Relaxed structures from a DFT study of Li on Ga's site next to interstitial Li in GaN (P63mc)

They can include metastable forms and reference structures, such as a clean host or a free molecule. Learned potentials proposed many of the starting structures, and made any amorphous part.

A periodic cell (Ga149Li2N150, charge +1, net moment 2 μB), relaxed in HSE06:
301
Lattice="15.9242 0 0 -7.9621 13.7908 0 0 0 15.534" pbc="T T T"
Ga 0.006 1.776 0.019
Ga 12.735 1.836 -0.001
Ga -1.644 4.634 0.019
Ga 11.137 4.605 0
Ga 6.372 12.859 0
Li 2.591 5.174 0.64
N 6.368 1.84 1.949
N 9.554 1.84 1.948
N 4.757 4.597 1.928
N 7.96 4.599 1.948
N 3.175 7.338 1.928
N 9.552 7.356 1.949
N 1.592 10.112 1.949
N 4.777 10.111 1.948
N 7.961 10.112 1.949
N 3.185 12.871 1.948
N 0.001 1.835 1.958
N 3.188 1.819 1.958
N 12.741 1.84 1.951
N -1.596 4.601 1.958
N 11.144 4.599 1.951
N -3.187 7.355 1.952
N -0.016 7.369 1.958
N 6.366 7.353 1.95
N -4.78 10.112 1.95
N -1.599 10.117 1.95
N -6.371 12.87 1.952
N -3.185 12.865 1.95
N 0 12.872 1.95
N 6.369 12.868 1.951
N 1.595 4.599 2.231
Ga 1.596 0.907 2.6
Ga 4.787 0.901 2.588
Ga 7.963 0.919 2.586
Ga 11.144 0.918 2.586
Ga 14.322 0.909 2.594
Ga -0.055 3.646 2.626
Ga 3.252 3.603 2.644
Ga 6.373 3.677 2.581
Ga 9.551 3.676 2.588
Ga 12.725 3.675 2.594
Ga -1.602 6.446 2.6
Ga 4.779 6.437 2.587
Ga 7.962 6.438 2.587
Ga 11.143 6.439 2.588
Ga 1.561 6.532 2.644
Ga -3.189 9.197 2.588
Ga -0.011 9.212 2.588
Ga 3.186 9.198 2.581
Ga 6.371 9.194 2.587
Ga 9.553 9.194 2.587
Ga -4.777 11.948 2.588
Ga 7.962 11.947 2.588
Ga -1.592 11.952 2.587
Ga 1.592 11.954 2.586
Ga 4.774 11.95 2.588
N 1.59 0.918 4.55
N 4.776 0.917 4.542
N 7.96 0.92 4.538
N 11.145 0.919 4.537
N 14.33 0.917 4.543
N 6.363 3.679 4.534
N 9.551 3.677 4.538
N 12.736 3.678 4.543
N -1.595 6.435 4.55
N 4.772 6.433 4.539
N 7.959 6.435 4.538
N 11.144 6.436 4.539
N -3.186 9.194 4.54
N -0.003 9.195 4.542
N 3.183 9.188 4.534
N 6.367 9.193 4.538
N 9.553 9.193 4.539
N 4.774 11.95 4.538
N -4.778 11.951 4.54
N -1.593 11.952 4.539
N 1.591 11.951 4.538
N 7.96 11.95 4.539
N -0.013 3.671 4.568
N 3.187 3.671 4.573
N 1.587 6.442 4.573
Ga -0.005 1.826 5.195
Ga 3.186 1.819 5.197
Ga 6.369 1.838 5.176
Ga 9.552 1.838 5.175
Ga 12.734 1.836 5.177
Ga -1.606 4.6 5.195
Ga 1.584 4.593 5.195
Ga 4.787 4.603 5.193
Ga 7.96 4.597 5.174
Ga 11.14 4.599 5.176
Ga -3.193 7.358 5.179
Ga -0.017 7.366 5.197
Ga 3.194 7.361 5.193
Ga 6.37 7.356 5.175
Ga 9.552 7.356 5.176
Ga -4.78 10.112 5.177
Ga -1.597 10.116 5.178
Ga 1.591 10.114 5.176
Ga 4.776 10.112 5.174
Ga 7.961 10.111 5.176
Ga -6.371 12.863 5.179
Ga -3.185 12.867 5.178
Ga -0.001 12.871 5.175
Ga 3.182 12.871 5.175
Ga 6.367 12.865 5.176
N -0.002 1.838 7.144
N 3.184 1.839 7.142
N 6.368 1.839 7.128
N 9.553 1.838 7.126
N 12.736 1.837 7.127
N -1.595 4.597 7.144
N 1.59 4.596 7.142
N 4.774 4.597 7.14
N 7.959 4.597 7.126
N 11.143 4.598 7.127
N -3.188 7.356 7.13
N -0.001 7.355 7.142
N 3.183 7.353 7.14
N 6.367 7.354 7.127
N 9.552 7.355 7.128
N -4.779 10.113 7.129
N -1.594 10.113 7.13
N 1.592 10.112 7.128
N 4.775 10.111 7.126
N 7.96 10.112 7.127
N -6.371 12.869 7.13
N -3.186 12.871 7.13
N -0.001 12.871 7.127
N 3.183 12.871 7.126
N 6.368 12.868 7.127
Ga 1.593 0.912 7.768
Ga 4.781 0.916 7.769
Ga 7.962 0.918 7.762
Ga 11.143 0.917 7.763
Ga 14.324 0.914 7.762
Ga -0.001 3.677 7.779
Ga 3.183 3.677 7.78
Ga 6.371 3.675 7.768
Ga 9.551 3.676 7.761
Ga 12.73 3.674 7.762
Ga -1.599 6.441 7.768
Ga 1.591 6.435 7.78
Ga 4.779 6.437 7.772
Ga 7.961 6.436 7.763
Ga 11.143 6.437 7.764
Ga -3.187 9.196 7.766
Ga -0.002 9.199 7.769
Ga 3.183 9.197 7.768
Ga 6.369 9.193 7.763
Ga 9.553 9.194 7.764
Ga -4.777 11.95 7.766
Ga 7.961 11.949 7.764
Ga -1.593 11.952 7.765
Ga 1.591 11.953 7.762
Ga 4.774 11.95 7.761
N 1.597 0.914 9.718
N 4.778 0.919 9.719
N 7.962 0.919 9.715
N 11.144 0.918 9.716
N 14.324 0.914 9.713
N 0.001 3.679 9.742
N 3.18 3.68 9.738
N 6.37 3.676 9.719
N 9.553 3.677 9.714
N 12.73 3.674 9.713
N -1.595 6.443 9.718
N 1.592 6.431 9.738
N 4.778 6.436 9.723
N 7.962 6.437 9.715
N 11.146 6.437 9.717
N -3.186 9.195 9.718
N -0.001 9.195 9.719
N 3.183 9.196 9.719
N 6.37 9.194 9.715
N 9.554 9.194 9.717
N -4.777 11.951 9.718
N -1.593 11.952 9.717
N 1.591 11.953 9.715
N 4.775 11.952 9.714
N 7.962 11.951 9.717
Ga -0.003 1.819 10.328
Ga 9.552 1.838 10.35
Ga 12.734 1.836 10.35
Ga -1.612 4.605 10.328
Ga 7.964 4.599 10.348
Ga 11.14 4.599 10.349
Ga 4.78 10.115 10.348
Ga 3.183 12.871 10.35
Ga 6.367 12.865 10.349
Ga 3.187 1.834 10.356
Ga 6.371 1.835 10.352
Ga 1.597 4.6 10.384
Ga 4.783 4.598 10.354
Ga -3.19 7.36 10.354
Ga -0.003 7.36 10.356
Ga 3.189 7.36 10.354
Ga 6.373 7.357 10.353
Ga 9.554 7.357 10.352
Ga -4.778 10.113 10.353
Ga -1.594 10.115 10.354
Ga 1.59 10.117 10.352
Ga 7.963 10.112 10.352
Ga -6.369 12.866 10.354
Ga -3.184 12.87 10.354
Ga -0.001 12.871 10.351
N -0.006 1.806 12.284
N 3.188 1.832 12.308
N 6.371 1.835 12.304
N 9.555 1.839 12.304
N 12.739 1.839 12.306
N -1.624 4.608 12.284
N 4.792 4.601 12.307
N 7.97 4.601 12.3
N 11.141 4.601 12.303
N -3.185 7.357 12.308
N -0.005 7.362 12.308
N 3.195 7.367 12.307
N 6.373 7.358 12.307
N 9.556 7.357 12.305
N -4.777 10.114 12.306
N -1.594 10.115 12.307
N 1.589 10.117 12.304
N 4.784 10.118 12.3
N 7.964 10.114 12.305
N -6.368 12.87 12.308
N -3.184 12.87 12.307
N 0 12.872 12.304
N 3.185 12.872 12.304
N 6.37 12.865 12.303
N 1.585 4.593 12.38
Ga -0.061 3.643 12.81
Ga 1.598 0.913 12.942
Ga 4.783 0.912 12.948
Ga 7.964 0.917 12.94
Ga 11.143 0.918 12.939
Ga 14.321 0.904 12.935
Ga 6.39 3.672 12.926
Ga 9.555 3.677 12.937
Ga 12.72 3.676 12.935
Ga -1.595 6.445 12.942
Ga 4.785 6.44 12.942
Ga 7.966 6.438 12.94
Ga 11.146 6.439 12.941
Ga -3.186 9.198 12.942
Ga -0.004 9.203 12.948
Ga 3.19 9.215 12.926
Ga 6.373 9.196 12.94
Ga 9.556 9.195 12.94
Ga 7.964 11.95 12.941
Ga -4.775 11.95 12.942
Ga -1.592 11.953 12.942
Ga 1.591 11.956 12.94
Ga 4.777 11.953 12.937
Ga 3.238 3.653 12.962
Ga 1.597 6.495 12.962
Li 1.488 4.537 14.522
N -0.223 3.549 14.797
N 1.602 0.923 14.898
N 4.778 0.918 14.9
N 7.968 0.916 14.893
N 11.148 0.921 14.894
N 14.324 0.91 14.892
N 3.21 3.694 14.914
N 6.417 3.662 14.88
N 9.564 3.676 14.891
N 12.727 3.676 14.892
N -1.585 6.443 14.898
N 1.619 6.45 14.914
N 4.779 6.437 14.9
N 7.966 6.438 14.894
N 11.151 6.439 14.896
N -3.184 9.197 14.895
N -0.001 9.196 14.9
N 3.195 9.243 14.88
N 6.373 9.197 14.894
N 9.557 9.196 14.894
N -4.774 11.951 14.895
N -1.592 11.953 14.895
N 1.592 11.959 14.893
N 4.78 11.962 14.891
N 7.967 11.955 14.896
Ga 6.376 1.826 15.528
Ga 9.556 1.838 15.53
Ga 3.191 1.876 15.529
Ga 4.844 4.565 15.481
Ga 7.983 4.602 15.53
Ga 0.035 7.343 15.529
Ga -3.184 7.366 15.532
Ga 3.19 7.429 15.481
Ga 6.375 7.359 15.531
Ga 9.557 7.36 15.53
Ga -4.776 10.114 15.531
Ga -1.592 10.115 15.53
Ga 1.584 10.126 15.528
Ga 4.791 10.13 15.53
Ga 7.967 10.113 15.53
Ga -6.36 12.868 15.532
Ga -3.184 12.872 15.53
Ga -0.001 12.871 15.53
Ga 3.184 12.873 15.53

A periodic cell (Ga149Li2N150, net moment 1 μB), relaxed in HSE06:
301
Lattice="15.9242 0 0 -7.9621 13.7908 0 0 0 15.534" pbc="T T T"
Ga 1.561 4.502 0.048
Ga -0.054 7.386 0.013
Ga 3.25 7.429 0.049
N 3.183 1.843 1.947
N 6.364 7.353 1.947
N -4.781 10.114 1.948
N 7.959 10.113 1.95
N -0.003 1.838 1.952
N 6.368 1.839 1.951
N 9.553 1.839 1.952
N 12.738 1.838 1.952
N -1.595 4.598 1.955
N 1.588 4.589 1.98
N 4.774 4.598 1.951
N 7.96 4.597 1.951
N 11.144 4.596 1.951
N -3.19 7.355 1.95
N -0.012 7.361 1.97
N 3.189 7.361 1.981
N 9.55 7.356 1.951
N -1.596 10.116 1.95
N 1.59 10.114 1.956
N 4.776 10.115 1.952
N -6.371 12.873 1.95
N -3.188 12.874 1.951
N -0.002 12.873 1.951
N 3.184 12.872 1.952
N 6.369 12.871 1.952
Ga 1.59 0.919 2.587
Ga 4.776 0.919 2.586
Ga 7.962 0.919 2.587
Ga 11.145 0.919 2.588
Ga 14.328 0.917 2.589
Ga -0.017 3.669 2.604
Ga 3.193 3.672 2.603
Ga 6.371 3.676 2.587
Ga 9.553 3.677 2.587
Ga 12.734 3.676 2.587
Ga -1.605 6.435 2.597
Ga 1.582 6.441 2.598
Ga 4.785 6.43 2.603
Ga 7.961 6.435 2.586
Ga 11.143 6.435 2.585
Ga -3.189 9.195 2.583
Ga -0.006 9.204 2.597
Ga 3.183 9.212 2.604
Ga 6.368 9.194 2.587
Ga 9.553 9.195 2.586
Ga -4.78 11.952 2.586
Ga -1.595 11.955 2.585
Ga 1.59 11.956 2.588
Ga 4.777 11.955 2.589
Ga 7.961 11.952 2.586
N 1.591 0.92 4.539
N 4.775 0.921 4.539
N 7.961 0.92 4.54
N 11.146 0.919 4.54
N 14.331 0.919 4.541
N 6.367 3.678 4.539
N 9.553 3.677 4.54
N 12.737 3.676 4.54
N -1.595 6.436 4.548
N 1.59 6.436 4.546
N 7.959 6.435 4.539
N 11.144 6.434 4.537
N -3.188 9.195 4.535
N -0.002 9.195 4.548
N 6.368 9.193 4.539
N 9.553 9.194 4.538
N -4.779 11.952 4.538
N -1.594 11.954 4.537
N 1.592 11.953 4.54
N 4.776 11.952 4.541
N 7.96 11.952 4.539
N -0.001 3.678 4.551
N 3.183 3.679 4.55
N 4.774 6.435 4.55
N 3.184 9.193 4.551
Ga -0.001 1.836 5.181
Ga 3.183 1.836 5.18
Ga 6.369 1.838 5.175
Ga 9.554 1.838 5.177
Ga 12.738 1.838 5.178
Ga -1.597 4.595 5.181
Ga 1.59 4.601 5.192
Ga 4.779 4.595 5.184
Ga 7.962 4.596 5.175
Ga 11.145 4.597 5.176
Ga -3.191 7.358 5.174
Ga -0.002 7.355 5.188
Ga 3.179 7.354 5.192
Ga 6.37 7.357 5.18
Ga 9.553 7.355 5.174
Ga -4.779 10.114 5.175
Ga -1.599 10.116 5.174
Ga 1.591 10.117 5.181
Ga 4.778 10.114 5.181
Ga 7.961 10.113 5.175
Ga -6.371 12.871 5.175
Ga -3.187 12.871 5.174
Ga -0.001 12.871 5.176
Ga 3.184 12.872 5.178
Ga 6.368 12.871 5.178
N 0 1.839 7.131
N 3.184 1.837 7.131
N 6.371 1.838 7.127
N 9.555 1.837 7.129
N 12.739 1.838 7.13
N -1.593 4.592 7.128
N 1.592 4.604 7.145
N 4.779 4.595 7.133
N 7.963 4.595 7.127
N 11.147 4.596 7.128
N -3.192 7.358 7.122
N 0.001 7.354 7.141
N 3.178 7.35 7.146
N 6.37 7.355 7.131
N 9.553 7.355 7.125
N -4.779 10.113 7.127
N -1.599 10.116 7.122
N 1.595 10.115 7.128
N 4.776 10.112 7.131
N 7.961 10.113 7.127
N -6.371 12.871 7.127
N -3.187 12.871 7.125
N 0 12.87 7.128
N 3.185 12.871 7.13
N 6.369 12.871 7.13
Ga 1.59 0.917 7.765
Ga 4.779 0.917 7.761
Ga 7.963 0.917 7.765
Ga 11.148 0.918 7.767
Ga 14.331 0.919 7.768
Ga -0.001 3.677 7.772
Ga 3.186 3.676 7.769
Ga 6.372 3.675 7.766
Ga 9.556 3.676 7.765
Ga 12.739 3.676 7.768
Ga -1.604 6.433 7.755
Ga 1.587 6.438 7.812
Ga 4.778 6.434 7.769
Ga 7.964 6.434 7.761
Ga 11.145 6.435 7.764
Ga -3.187 9.194 7.766
Ga -0.004 9.203 7.755
Ga 3.184 9.193 7.773
Ga 6.369 9.196 7.765
Ga 9.554 9.193 7.764
Ga -4.778 11.951 7.764
Ga -1.594 11.952 7.764
Ga 1.593 11.952 7.769
Ga 4.777 11.951 7.768
Ga 7.961 11.952 7.765
N 1.59 0.916 9.716
N 4.785 0.914 9.712
N 7.966 0.917 9.717
N 11.149 0.917 9.719
N 14.332 0.918 9.72
N 0 3.674 9.721
N 3.196 3.667 9.718
N 6.376 3.673 9.718
N 9.558 3.674 9.717
N 12.741 3.675 9.72
N -1.623 6.426 9.693
N 4.792 6.43 9.718
N 7.97 6.431 9.712
N 11.141 6.432 9.714
N -3.186 9.194 9.718
N -0.008 9.223 9.693
N 3.187 9.194 9.721
N 6.371 9.197 9.716
N 9.554 9.193 9.717
N -4.778 11.952 9.717
N -1.593 11.958 9.714
N 1.595 11.951 9.72
N 4.778 11.951 9.72
N 7.961 11.951 9.717
N 1.578 6.443 9.783
Ga 3.19 1.821 10.339
Ga -0.076 7.398 10.337
Ga 6.386 7.358 10.339
Ga -0.002 1.838 10.362
Ga 6.374 1.834 10.352
Ga 9.557 1.836 10.353
Ga 12.74 1.838 10.356
Ga -1.591 4.599 10.358
Ga 1.601 4.563 10.384
Ga 4.784 4.592 10.353
Ga 7.968 4.594 10.352
Ga 11.149 4.596 10.354
Ga -3.196 7.353 10.36
Ga 3.217 7.363 10.384
Ga 9.557 7.354 10.352
Ga -4.777 10.112 10.354
Ga -1.597 10.123 10.36
Ga 1.591 10.109 10.358
Ga 4.777 10.114 10.362
Ga 7.964 10.114 10.353
Ga -6.371 12.868 10.353
Ga -3.184 12.868 10.352
Ga 0.002 12.868 10.355
Ga 3.185 12.87 10.356
Ga 6.369 12.871 10.356
Li 1.457 6.513 12.055
N -0.133 7.431 12.248
N -0.001 1.838 12.313
N 3.2 1.782 12.292
N 6.376 1.833 12.307
N 9.558 1.836 12.307
N 12.74 1.838 12.309
N -1.584 4.597 12.31
N 1.639 4.562 12.327
N 4.789 4.589 12.312
N 7.97 4.593 12.307
N 11.15 4.592 12.308
N 3.237 7.331 12.327
N -3.214 7.352 12.309
N 6.426 7.369 12.292
N 9.56 7.356 12.305
N -4.78 10.114 12.306
N -1.605 10.138 12.309
N 1.596 10.105 12.31
N 4.777 10.113 12.313
N 7.966 10.117 12.306
N -6.371 12.865 12.306
N -3.183 12.865 12.305
N 0.005 12.87 12.308
N 3.185 12.87 12.309
N 6.369 12.871 12.309
Ga 1.584 0.909 12.938
Ga 4.793 0.899 12.941
Ga 7.97 0.914 12.941
Ga 11.15 0.917 12.942
Ga 14.333 0.921 12.94
Ga 3.196 3.596 12.888
Ga 0.038 3.705 12.933
Ga 6.379 3.671 12.942
Ga 9.562 3.672 12.941
Ga 12.751 3.68 12.94
Ga 7.987 6.431 12.941
Ga 11.145 6.432 12.943
Ga -1.584 6.451 12.927
Ga 4.852 6.465 12.888
Ga 3.179 9.146 12.933
Ga -3.181 9.191 12.934
Ga -0.01 9.177 12.927
Ga 6.373 9.204 12.938
Ga 9.557 9.193 12.94
Ga -4.776 11.949 12.94
Ga 1.595 11.939 12.94
Ga 4.775 11.948 12.94
Ga -1.591 11.954 12.943
Ga 7.96 11.952 12.941
Li 2.602 5.852 13.586
N 1.592 0.921 14.895
N 4.778 0.922 14.895
N 7.962 0.92 14.896
N 11.145 0.919 14.897
N 14.325 0.915 14.896
N -0.016 3.664 14.901
N 3.179 3.691 14.875
N 6.369 3.677 14.898
N 9.553 3.675 14.896
N 12.737 3.677 14.897
N -1.6 6.434 14.896
N 4.762 6.433 14.875
N 7.96 6.432 14.895
N 11.14 6.432 14.899
N -3.186 9.194 14.894
N -0.003 9.2 14.896
N 3.187 9.213 14.901
N 6.367 9.192 14.895
N 9.553 9.193 14.895
N -4.778 11.953 14.895
N -1.594 11.958 14.899
N 1.591 11.954 14.897
N 4.777 11.958 14.896
N 7.961 11.952 14.897
N 1.598 6.431 15.174
Ga -0.011 1.825 15.53
Ga 3.187 1.835 15.526
Ga 6.372 1.837 15.532
Ga 9.554 1.838 15.532
Ga 12.736 1.839 15.531
Ga -1.601 4.599 15.532
Ga 4.781 4.594 15.531
Ga 7.964 4.594 15.532
Ga 11.145 4.595 15.531
Ga -3.194 7.355 15.527
Ga 6.373 7.354 15.526
Ga 9.553 7.355 15.532
Ga -4.778 10.113 15.527
Ga -1.598 10.12 15.527
Ga 1.586 10.119 15.532
Ga 4.783 10.129 15.53
Ga 7.963 10.113 15.53
Ga -6.37 12.87 15.53
Ga -3.187 12.871 15.532
Ga 0 12.873 15.531
Ga 3.183 12.873 15.531
Ga 6.368 12.871 15.531

A periodic cell (Ga149Li2N150, charge -1), relaxed in HSE06:
301
Lattice="15.9242 0 0 -7.9621 13.7908 0 0 0 15.534" pbc="T T T"
Ga 6.37 1.837 -0.001
Ga 9.555 1.838 -0.001
Ga 1.557 4.608 0.03
Ga 7.963 4.596 -0.001
Ga 3.156 7.379 0.03
Ga 9.551 7.355 0
Ga -3.187 12.873 0
Ga 6.367 12.872 -0.001
N 3.184 1.841 1.947
N -0.007 7.358 1.949
N 6.366 7.353 1.947
N -4.781 10.114 1.949
N -0.003 1.835 1.955
N 6.369 1.839 1.953
N 9.554 1.838 1.953
N 12.738 1.838 1.954
N -1.595 4.596 1.953
N 1.589 4.582 1.981
N 4.776 4.597 1.95
N 7.961 4.596 1.953
N 11.144 4.596 1.952
N -3.19 7.356 1.95
N 3.195 7.364 1.982
N 9.551 7.355 1.953
N -1.596 10.116 1.95
N 1.591 10.115 1.953
N 4.779 10.116 1.954
N 7.96 10.113 1.952
N -6.371 12.872 1.952
N -3.188 12.873 1.953
N -0.001 12.873 1.952
N 3.184 12.872 1.954
N 6.369 12.871 1.954
Ga 1.591 0.922 2.586
Ga 4.774 0.921 2.586
Ga 7.961 0.919 2.588
Ga 11.147 0.919 2.588
Ga 14.33 0.919 2.589
Ga -0.007 3.673 2.596
Ga 3.184 3.677 2.595
Ga 6.367 3.678 2.587
Ga 9.554 3.677 2.588
Ga 12.739 3.679 2.586
Ga -1.59 6.439 2.581
Ga 1.586 6.438 2.575
Ga 4.776 6.435 2.595
Ga 7.959 6.436 2.586
Ga 11.146 6.436 2.584
Ga -3.186 9.194 2.582
Ga -0.003 9.189 2.581
Ga 3.184 9.2 2.596
Ga 6.366 9.192 2.586
Ga 9.553 9.194 2.586
Ga -4.779 11.951 2.586
Ga -1.594 11.951 2.584
Ga 1.591 11.95 2.586
Ga 4.777 11.952 2.589
Ga 7.96 11.952 2.587
N 1.592 0.92 4.541
N 4.776 0.92 4.54
N 7.962 0.919 4.541
N 11.146 0.919 4.542
N 14.331 0.918 4.543
N -0.003 3.675 4.547
N 3.187 3.676 4.548
N 6.369 3.677 4.541
N 9.554 3.676 4.541
N 12.737 3.676 4.54
N -1.595 6.435 4.538
N 1.591 6.436 4.537
N 4.778 6.433 4.547
N 7.96 6.435 4.54
N 11.144 6.434 4.537
N -3.188 9.195 4.535
N -0.001 9.195 4.538
N 3.185 9.196 4.547
N 6.368 9.193 4.541
N 9.553 9.194 4.539
N -4.779 11.952 4.539
N -1.593 11.954 4.538
N 1.592 11.953 4.54
N 4.777 11.952 4.543
N 7.961 11.952 4.541
Ga -0.001 1.84 5.181
Ga 3.184 1.84 5.181
Ga 6.369 1.839 5.176
Ga 9.554 1.838 5.178
Ga 12.739 1.839 5.179
Ga -1.594 4.597 5.177
Ga 1.591 4.601 5.179
Ga 4.777 4.596 5.184
Ga 7.961 4.596 5.176
Ga 11.147 4.597 5.176
Ga -3.186 7.355 5.171
Ga 0.001 7.354 5.175
Ga 3.18 7.353 5.179
Ga 6.367 7.354 5.181
Ga 9.554 7.355 5.174
Ga -4.777 10.112 5.176
Ga -1.594 10.112 5.171
Ga 1.591 10.113 5.177
Ga 4.775 10.112 5.181
Ga 7.961 10.112 5.176
Ga -6.371 12.872 5.176
Ga -3.185 12.871 5.174
Ga 0 12.87 5.176
Ga 3.184 12.87 5.179
Ga 6.368 12.871 5.179
N -0.001 1.84 7.132
N 3.184 1.838 7.133
N 6.372 1.838 7.128
N 9.555 1.837 7.13
N 12.739 1.838 7.131
N -1.592 4.592 7.126
N 1.593 4.599 7.131
N 4.778 4.595 7.134
N 7.963 4.594 7.128
N 11.148 4.595 7.128
N -3.189 7.357 7.12
N -0.001 7.355 7.125
N 3.182 7.352 7.13
N 6.369 7.355 7.133
N 9.554 7.355 7.126
N -4.779 10.113 7.128
N -1.597 10.115 7.12
N 1.596 10.114 7.126
N 4.775 10.112 7.132
N 7.962 10.113 7.128
N -6.371 12.87 7.128
N -3.186 12.87 7.126
N 0.001 12.87 7.128
N 3.185 12.871 7.131
N 6.369 12.871 7.132
Ga 1.589 0.919 7.766
Ga 4.779 0.918 7.762
Ga 7.963 0.917 7.766
Ga 11.148 0.918 7.769
Ga 14.333 0.92 7.771
Ga 0.005 3.683 7.777
Ga 3.181 3.681 7.775
Ga 6.369 3.677 7.768
Ga 9.556 3.677 7.767
Ga 12.743 3.678 7.769
Ga -1.596 6.434 7.758
Ga 1.589 6.437 7.789
Ga 4.772 6.436 7.775
Ga 7.964 6.434 7.762
Ga 11.148 6.436 7.764
Ga -3.184 9.192 7.765
Ga -0.001 9.196 7.758
Ga 3.182 9.186 7.777
Ga 6.368 9.195 7.766
Ga 9.554 9.193 7.765
Ga -1.593 11.95 7.764
Ga 1.593 11.947 7.769
Ga 4.776 11.949 7.771
Ga -4.778 11.951 7.765
Ga 7.961 11.952 7.766
N 1.588 0.916 9.716
N 4.784 0.914 9.711
N 7.965 0.917 9.719
N 11.149 0.917 9.72
N 14.334 0.919 9.722
N 0.007 3.682 9.724
N 3.189 3.674 9.722
N 6.375 3.674 9.72
N 9.557 3.675 9.719
N 12.741 3.675 9.72
N -1.611 6.427 9.694
N 1.582 6.441 9.732
N 4.782 6.433 9.722
N 7.969 6.431 9.712
N 11.144 6.433 9.714
N -3.185 9.193 9.716
N -0.003 9.213 9.694
N 3.184 9.184 9.724
N 6.37 9.198 9.716
N 9.554 9.193 9.717
N 4.778 11.949 9.722
N -4.778 11.952 9.717
N -1.593 11.955 9.714
N 1.595 11.951 9.72
N 7.961 11.952 9.718
Ga 3.186 1.829 10.335
Ga 6.378 7.357 10.335
Ga 0.002 1.849 10.365
Ga 6.372 1.836 10.354
Ga 9.557 1.836 10.355
Ga 12.742 1.839 10.358
Ga -1.585 4.602 10.359
Ga 1.599 4.61 10.416
Ga 4.778 4.596 10.356
Ga 7.965 4.595 10.354
Ga 11.151 4.597 10.356
Ga 3.176 7.342 10.416
Ga -3.183 7.351 10.359
Ga -0.031 7.372 10.36
Ga 9.558 7.353 10.353
Ga -4.775 10.111 10.355
Ga -1.589 10.113 10.36
Ga 1.591 10.103 10.359
Ga 4.768 10.105 10.365
Ga 7.962 10.114 10.355
Ga -6.371 12.87 10.355
Ga -3.182 12.868 10.353
Ga 0.001 12.866 10.356
Ga 3.185 12.868 10.358
Ga 6.368 12.871 10.359
N -0.178 7.457 12.234
N -0.003 1.838 12.315
N 3.2 1.768 12.287
N 6.375 1.834 12.308
N 9.558 1.836 12.308
N 12.739 1.838 12.31
N -1.585 4.597 12.31
N 1.642 4.556 12.332
N 4.785 4.592 12.315
N 7.968 4.593 12.308
N 11.148 4.592 12.309
N 3.245 7.331 12.332
N -3.227 7.355 12.307
N 6.438 7.376 12.287
N 9.558 7.356 12.305
N -4.783 10.115 12.307
N -1.614 10.149 12.307
N 1.595 10.105 12.31
N 4.776 10.115 12.315
N 7.966 10.119 12.307
N -6.373 12.864 12.307
N -3.185 12.866 12.305
N 0.004 12.871 12.309
N 3.185 12.871 12.31
N 6.368 12.872 12.311
Li 1.354 6.572 12.72
Ga 1.581 0.909 12.939
Ga 4.793 0.898 12.944
Ga 7.969 0.915 12.943
Ga 11.15 0.917 12.945
Ga 14.334 0.923 12.944
Ga 3.186 3.577 12.882
Ga 0.045 3.711 12.944
Ga 6.373 3.675 12.944
Ga 9.561 3.673 12.943
Ga 12.753 3.681 12.942
Ga 7.988 6.431 12.944
Ga 11.141 6.433 12.946
Ga -1.598 6.456 12.929
Ga 4.864 6.483 12.882
Ga 3.178 9.136 12.945
Ga -3.182 9.191 12.934
Ga -0.021 9.187 12.929
Ga 6.372 9.208 12.94
Ga 9.556 9.194 12.941
Ga -4.777 11.95 12.941
Ga 1.595 11.936 12.942
Ga 4.774 11.946 12.944
Ga -1.594 11.957 12.946
Ga 7.959 11.953 12.944
Li 2.792 5.743 13.656
N 1.592 0.922 14.896
N 4.775 0.924 14.898
N 7.962 0.92 14.898
N 11.146 0.919 14.899
N 14.329 0.917 14.9
N -0.011 3.671 14.908
N 3.178 3.698 14.871
N 6.373 3.675 14.899
N 9.553 3.676 14.898
N 12.735 3.676 14.898
N -1.599 6.435 14.895
N 4.756 6.43 14.871
N 7.957 6.434 14.898
N 11.14 6.434 14.901
N -3.188 9.195 14.893
N -0.004 9.198 14.895
N 3.184 9.205 14.908
N 6.367 9.191 14.896
N 9.551 9.193 14.896
N -4.779 11.954 14.896
N -1.596 11.958 14.901
N 1.591 11.955 14.898
N 4.777 11.955 14.9
N 7.961 11.952 14.899
N 1.608 6.426 14.964
Ga -0.005 1.841 15.531
Ga 12.739 1.84 15.532
Ga 3.181 1.855 15.525
Ga -1.595 4.602 15.526
Ga 4.78 4.595 15.528
Ga 11.147 4.597 15.531
Ga 0.028 7.338 15.497
Ga 6.353 7.349 15.525
Ga -3.18 7.354 15.526
Ga -4.777 10.112 15.528
Ga -1.59 10.109 15.526
Ga 1.585 10.111 15.526
Ga 4.772 10.115 15.531
Ga 7.959 10.111 15.532
Ga -6.37 12.874 15.532
Ga 0 12.87 15.531
Ga 3.183 12.87 15.532
